{"compound": "a shorted capacitor of polar (Pca21) Hf0.5Zr0.5O2 (001) between Mo(110) electrodes", "system": "8 cation planes thick, ordered alloy, bcc Mo strained to fit the film, abrupt single-domain model, polarization counted from cubic fluorite, with Hf in place of all the outermost cations at its top interface, at the top electrode", "method": "TASK on r2SCAN+rVV10 geometries", "remark": "the same calculation in r2SCAN+rVV10 missed its lab check; includes any change in the interface's bonding", "electron barrier with polarization pointing away from the electrode minus that with it pointing toward the electrode [eV]": 0.03}
{"compound": "shorted MIM capacitor with a wurtzite Al0.67Sc0.33N(0001) dielectric and Pt(111) electrodes", "system": "8 cation planes thick, ordered alloy with zigzag chains of the rarer cation, fcc Pt strained to fit the film, abrupt single-domain model, with Ta in place of the metal of the electrode's first plane at its top interface, at the top electrode", "method": "spin-polarized r2SCAN+rVV10 on geometries relaxed without spin", "remark": "the same calculation in r2SCAN+rVV10 missed its lab check; an electrode reconstructed; includes any change in the interface's bonding", "electron barrier with polarization pointing away from the electrode minus that with it pointing toward the electrode [eV]": -1.01}
{"compound": "FE PbZr0.5Ti0.5O3 (tetragonal, P4mm, (001) orientation) between the Rh-terminated faces of two RhAl(001) electrodes shorted together", "system": "17 cation planes thick, ending in PbO, ordered alloy, CsCl-type RhAl strained to fit the film, abrupt single-domain model", "method": "TASK on r2SCAN+rVV10 geometries", "remark": "the same calculation in r2SCAN+rVV10 missed its lab check; the electrode is strained by up to 5.2%; includes any change in the interface's bonding", "electron barrier with polarization pointing away from the electrode minus that with it pointing toward the electrode [eV]": 0.46}
{"compound": "ferroelectric orthorhombic (Pca2_1) Hf0.5Zr0.5O2(001) sandwiched between short-circuited Si-terminated CoSi2(001) electrodes", "system": "8 cation planes thick, ordered alloy, fluorite-type CoSi2 strained to fit the film, abrupt single-domain model, polarization counted from cubic fluorite, with 1/2 O added and 1/2 H added for each outermost cation at its top interface, at the bottom electrode", "method": "LDA on r2SCAN+rVV10 geometries", "remark": "the same calculation in r2SCAN+rVV10 missed its lab check; the electrode is strained by up to 5.1%; an electrode reconstructed; electrons in the film probably pin an interface's barrier; includes any change in the interface's bonding", "electron barrier with polarization pointing away from the electrode minus that with it pointing toward the electrode [eV]": -0.21}
{"compound": "a shorted capacitor of wurtzite Al0.67Sc0.33N (0001) between Pd(110) electrodes", "system": "8 cation planes thick, ordered alloy with zigzag chains of the rarer cation, fcc Pd strained to fit the film, abrupt single-domain model", "method": "PBEsol with a finer k-mesh on r2SCAN+rVV10 geometries", "remark": "the same calculation in r2SCAN+rVV10 missed its lab check; the electrode is strained by up to 5.6%; an electrode reconstructed; includes any change in the interface's bonding", "electron barrier with polarization pointing away from the electrode minus that with it pointing toward the electrode [eV]": 0.70}
{"compound": "TiN/o-HfO2/TiN stack in short circuit ((001)-oriented Pca2_1 film, Ti-terminated (111) electrodes)", "system": "8 cation planes thick, rock-salt TiN strained to fit the film, abrupt single-domain model, polarization counted from cubic fluorite, with 1 O removed for each outermost cation at its top interface, at the top electrode", "method": "LDA on r2SCAN+rVV10 geometries", "remark": "the same calculation in r2SCAN+rVV10 missed its lab check; electrons in the film probably pin an interface's barrier; includes any change in the interface's bonding", "electron barrier with polarization pointing away from the electrode minus that with it pointing toward the electrode [eV]": 0.74}
{"compound": "a shorted capacitor of polar (Pca21) ZrO2 (001) between Ni-ended NiSi2(001) electrodes", "system": "8 cation planes thick, fluorite-type NiSi2 strained to fit the film, abrupt single-domain model, polarization counted from cubic fluorite", "method": "PBEsol on r2SCAN+rVV10 geometries", "remark": "the same calculation in r2SCAN+rVV10 missed its lab check; the electrode is strained by up to 5.8%; includes any change in the interface's bonding", "electron barrier with polarization pointing away from the electrode minus that with it pointing toward the electrode [eV]": -0.58}
{"compound": "short-circuited Rh(111)/Hf0.5Zr0.5O2(111)/Rh(111) capacitor with the film in the ferroelectric Pca2_1 phase", "system": "6 cation planes thick, ordered alloy, fcc Rh strained to fit the film, abrupt single-domain model, polarization counted from cubic fluorite, with 1/2 O removed for each outermost cation at its top interface, at the top electrode", "method": "PBEsol on r2SCAN+rVV10 geometries", "remark": "the same calculation in r2SCAN+rVV10 missed its lab check; includes any change in the interface's bonding", "electron barrier with polarization pointing away from the electrode minus that with it pointing toward the electrode [eV]": -0.09}